Computed values

Calculations on inverse perovskite Ca₃SnO (sheared by +2.25% between the [001] and [110] axes) with r2SCAN+rVV10 yield an energy relative to the unstrained cell of 1.949 meV/atom and a shear stress of 1.246 GPa.
Calculations on Sr₂LaNbO₆ [Pmm2] (+3% equibiaxial strain in (001), other strain components zero) with DFT-PBEsol yield an energy relative to the unstrained cell of 13.80 meV/atom and a mean in-plane stress, positive in tension of 4.021 GPa.
With GFN1-xTB (tight binding), we obtain for ordered Ge₀.₇₅Sn₀.₂₅ [P2₁/m] (biaxially strained by -0.8% in the (001) plane) an energy relative to the unstrained cell of 1.089 meV/atom and a mean in-plane stress, positive in tension of -0.785 GPa.
Calculations on Ba₂ZrTiO₆ [P4/mmm] (biaxially strained by +1% in the (001) plane) with SevenNet-0 (machine-learned potential) yield an energy relative to the unstrained cell of 2.696 meV/atom and a mean in-plane stress, positive in tension of 2.982 GPa.
With SevenNet-0 (machine-learned potential), we obtain for MgGd2Ge2 [P4/mbm] (+0.5% biaxial strain in the (100) plane) an energy relative to the unstrained cell of 0.332 meV/atom and a mean in-plane stress, positive in tension of 0.458 GPa.
With PET-MAD-S 1.6 (machine-learned potential), we obtain for TiAl [P2/m] (+3% shear strain between [001] and [010]) an energy relative to the unstrained cell of 3.464 meV/atom and a shear stress of 2.280 GPa.
With DFT (LDA), we obtain for ordered Hf₀.₂₅Zr₀.₇₅O₂ [C222] (biaxially strained by +3% in the (100) plane) an energy relative to the unstrained cell of 13.09 meV/atom and a mean in-plane stress, positive in tension of 5.196 GPa.
With GFN1-xTB (tight binding), we obtain for TiRu₃O₈ [C2/m] (ε = -3% along [001], all other strain components zero) an energy relative to the unstrained cell of 4.988 meV/atom and a uniaxial stress, positive in tension of -6.482 GPa.
Calculations on a 2D sheet of InBiSb₄Se₆Te₃ (biaxial in-plane strain ε = +4.8%) with PET-MAD-S 1.6 (machine-learned potential) yield an energy relative to the unstrained cell of 20.62 meV/atom and a mean in-plane stress, positive in tension of 2.073 N/m.
Calculations on Ti₅W₃C₄ [R3m] (+1% equibiaxial strain in (0001), other strain components zero) with PET-MAD-S 1.6 (machine-learned potential) yield an energy relative to the unstrained cell of 3.663 meV/atom and a mean in-plane stress, positive in tension of 4.505 GPa.
With rigid-ion Morse (force field), we obtain for Ti2GeO6 [C222] (+2.4% uniaxial strain along [100], other dimensions held) an energy relative to the unstrained cell of 4.232 meV/atom and a uniaxial stress, positive in tension of 3.055 GPa.
With rigid-ion Morse (force field), we obtain for BaSrTi2O6 [P4/mmm] (+1.5% biaxial strain in the (001) plane) an energy relative to the unstrained cell of 3.827 meV/atom and a mean in-plane stress, positive in tension of 3.221 GPa.
With PBE+D3(BJ), we obtain for CuBr-IV [P4/nmm] (biaxially strained by +2.25% in the (001) plane) (remark: doubtful: the cell may not be fully relaxed) an energy relative to the unstrained cell of 2.175 meV/atom and a mean in-plane stress, positive in tension of 1.135 GPa.
Calculations on In5P3As2 [Cm] (-2.4% uniaxial strain along [010]) with DFT (r2SCAN) yield an energy relative to the unstrained cell of 4.379 meV/atom and a uniaxial stress, positive in tension of -2.191 GPa.
With DFT (LDA), we obtain for MgAl [P2/m] (uniaxial strain ∥ [001]: -0.5%) an energy relative to the unstrained cell of 0.086 meV/atom and a uniaxial stress, positive in tension of -0.207 GPa.
With LAK, we obtain for Mg2AsCl [R3m] (-1.5% biaxial strain in the (0001) plane) an energy relative to the unstrained cell of 3.867 meV/atom and a mean in-plane stress, positive in tension of -1.532 GPa.